r2SCAN meta-GGA predicts that Ba2SbTaO6 in P4/mmm has a density of states within about 0.2 eV of the Fermi level of 0.106 states/eV per atom.

DFT (PBEsol) predicts that orthorhombic LiAlNb$_{2}$O$_{6}$ in Pmm2, #25 (P = 8 GPa) has a density of states within about 0.2 eV of the Fermi level of 0.396 states/eV per atom.

DFT (PBEsol) predicts that PbSi3C2Ge2 in Pmm2 has a density of states within about 0.2 eV of the Fermi level of 0.190 states/eV per atom.

vdW-DF2 predicts that hexagonal TaNbN$_{2}$ in P$\bar{6}$m2, #187 (remark: doubtful) has a density of states within about 0.2 eV of the Fermi level of 0.072 states/eV per atom.

PW91 gives LiCaSn2 in F-43m a density of states within about 0.2 eV of the Fermi level of 0.472 states/eV per atom and a mean Fermi velocity of 5.598 10⁵ m/s.

r²SCAN+D3(BJ) gives trigonal Pb$_{5}$C$_{4}$Ge in P3m1, #156 (P = 3 GPa) a density of states within about 0.2 eV of the Fermi level of 0.216 states/eV per atom.

revTPSS gives trigonal TiWN in P3m1, #156 (uniaxial strain ε = +3% along [0001]) a density of states within about 0.2 eV of the Fermi level of 0.464 states/eV per atom and a mean Fermi velocity of 5.091 10⁵ m/s.

LDA (VWN) gives an ultrathin sheet of CoFeTe₂ (+2.25% biaxial strain in its plane) (remark: doubtful) a density of states within about 0.2 eV of the Fermi level of 0.554 states/eV per atom.

r2SCAN meta-GGA predicts that B19 WIr in Pmma has a density of states within about 0.2 eV of the Fermi level of 0.580 states/eV per atom.

DFT (PBE) predicts that LuGa3 in Pm-3m (+4.5% uniaxial strain along [111]) has a density of states within about 0.2 eV of the Fermi level of 0.389 states/eV per atom, a mean Fermi velocity of 7.548 10⁵ m/s, an energy relative to the unstrained cell of 11.87 meV/atom and a uniaxial stress, positive in tension of 3.919 GPa.

revPBE gives orthorhombic PtPdSi$_{2}$ in Pmn2$_{1}$, #31 (uniaxial strain ε = -1.2% along [100]) a density of states within about 0.2 eV of the Fermi level of 0.256 states/eV per atom, an energy relative to the unstrained cell of 0.888 meV/atom and a uniaxial stress, positive in tension of -1.367 GPa.

DFT-LDA predicts that cubic ZnZrO$_{3}$ in Pm$\bar{3}$m, #221 (P = 6 GPa) (remark: doubtful) has a density of states within about 0.2 eV of the Fermi level of 0.248 states/eV per atom.

optB86b-vdW predicts that monoclinic Zn$_{2}$PbSn in Pm, #6 (biaxial ε$_{∥}$ = -2%, (001) plane) has a density of states within about 0.2 eV of the Fermi level of 0.406 states/eV per atom, a mean Fermi velocity of 11.09 10⁵ m/s, an energy relative to the unstrained cell of 4.937 meV/atom and a mean in-plane stress, positive in tension of -1.669 GPa.

optB88-vdW gives rhombohedral ZrMoC$_{2}$ in R$\bar{3}$m, #166 (-3.6% [0001] uniaxial strain, lateral dimensions fixed) a density of states within about 0.2 eV of the Fermi level of 0.347 states/eV per atom, a mean Fermi velocity of 4.847 10⁵ m/s, an energy relative to the unstrained cell of 25.17 meV/atom and a uniaxial stress, positive in tension of -20.00 GPa.

DFT (PBEsol) gives Pt2Si in P-62m (-3% uniaxial strain along [1-100]) a density of states within about 0.2 eV of the Fermi level of 0.194 states/eV per atom, an energy relative to the unstrained cell of 2.510 meV/atom and a uniaxial stress, positive in tension of -1.580 GPa.

revPBE gives trigonal Ta$_{3}$NbC$_{2}$N$_{2}$ in P3m1, #156 a density of states within about 0.2 eV of the Fermi level of 0.589 states/eV per atom.

r2SCAN meta-GGA predicts that orthorhombic PbCdSSe in Pmm2, #25 has a density of states within about 0.2 eV of the Fermi level of 0.027 states/eV per atom.

DFT (PBE) predicts that monoclinic PdAg$_{3}$Au$_{2}$Sn$_{2}$ in Pm, #6 (+1% equibiaxial strain in (010), other strain components zero) has a density of states within about 0.2 eV of the Fermi level of 0.310 states/eV per atom, an energy relative to the unstrained cell of 2.179 meV/atom and a mean in-plane stress, positive in tension of 1.839 GPa.

WC gives cubic Re$_{2}$CoSi in F$\bar{4}$3m, #216 (lattice parameters set to Mn$_{2}$CoSi values) a density of states within about 0.2 eV of the Fermi level of 0.818 states/eV per atom, a mean Fermi velocity of 2.619 10⁵ m/s, a spin polarisation near the Fermi level of -21.34 % and a largest spin moment on one atom of 0.931 μB.

DFT (PBE) gives rhombohedral TiPt in R$\bar{3}$m, #166 a density of states within about 0.2 eV of the Fermi level of 1.349 states/eV per atom, a mean Fermi velocity of 3.291 10⁵ m/s and an energy relative to the CsCl type structure of 213.1 meV/atom.

DFT (PBEsol) predicts that cubic CuPb₂TeO₆ in #225 (remark: doubtful: a missing or small moment may come from starting with too little spin, or none) has a density of states within about 0.2 eV of the Fermi level of 0.303 states/eV per atom.

LAK gives InBAsSb in Pmm2 (at 4.5 GPa) a density of states within about 0.2 eV of the Fermi level of 0.294 states/eV per atom and a mean Fermi velocity of 7.810 10⁵ m/s.

DFT (PBE) gives CsCl-type RuGa a density of states within about 0.2 eV of the Fermi level of 0.916 states/eV per atom and a mean Fermi velocity of 4.720 10⁵ m/s.

DFT (PBEsol) gives rhombohedral In$_{2}$PSb in R3m, #160 (P = 8 GPa) (remark: doubtful) a density of states within about 0.2 eV of the Fermi level of 0.030 states/eV per atom.

DFT-LDA predicts that rhombohedral RuCo in R$\bar{3}$m, #166 has a density of states within about 0.2 eV of the Fermi level of 1.331 states/eV per atom, a mean Fermi velocity of 4.154 10⁵ m/s and a largest spin moment on one atom of 0.000 μB.

DFT (PBEsol) predicts that tetragonal Fe$_{3}$Co$_{2}$Pd in P4/mmm, #123 (lattice parameters set to Fe$_{3}$Co$_{2}$Ni values) has a density of states within about 0.2 eV of the Fermi level of 0.972 states/eV per atom, a spin polarisation near the Fermi level of -74.46 % and a largest spin moment on one atom of 2.726 μB.

DFT (PBEsol) gives 1T-TaSe$_{2}$ (biaxial ε$_{∥}$ = -2%, (0001) plane) a density of states within about 0.2 eV of the Fermi level of 0.476 states/eV per atom and a mean Fermi velocity of 5.956 10⁵ m/s.

WC predicts that a sheet of TiZrPTe2 has a density of states within about 0.2 eV of the Fermi level of 0.470 states/eV per atom.

DFT (PBE) gives rhombohedral MoIr in R$\bar{3}$m, #166 (biaxial ε$_{∥}$ = +1.5%, (0001) plane) a density of states within about 0.2 eV of the Fermi level of 0.832 states/eV per atom, a mean Fermi velocity of 6.076 10⁵ m/s, an energy relative to the unstrained cell of 12.84 meV/atom and a mean in-plane stress, positive in tension of 8.893 GPa.

LDA (VWN) gives monoclinic Bi$_{2}$RuFeO$_{6}$ in C2/m, #12 a density of states within about 0.2 eV of the Fermi level of 0.696 states/eV per atom, a spin polarisation near the Fermi level of -33.27 % and a largest spin moment on one atom of 3.121 μB.

DFT (PBEsol) predicts that orthorhombic TiNbVN$_{3}$ in Imm2, #44 (under +2.25% shear between [100] and [001]) has a density of states within about 0.2 eV of the Fermi level of 0.551 states/eV per atom, an energy relative to the unstrained cell of 3.805 meV/atom and a shear stress of 5.692 GPa.

DFT (PBE) gives hexagonal NbC in P6$_{3}$/mmc, #194 a density of states within about 0.2 eV of the Fermi level of 0.222 states/eV per atom.